Computed values

Calculations on (cyclopentadienyl)tris(dimethylamido)hafnium adsorbed on a full inhibitor layer of (dimethylamino)trimethylsilane (bound by SiMe3(NMe2) → SiC5H14N* + ½ H2; 2.0 per nm²) on clean W(110) surface (supercell area 1.48 nm², p_gas = 10 Pa) with transition-state theory on rev-vdW-DF2//r2SCAN+rVV10 (remark: not checked against measurements; with estimated vibrations) yield a base-10 logarithm of the equilibrium fractional coverage of the intact adsorbate at 250 °C, without reactions of -10.3.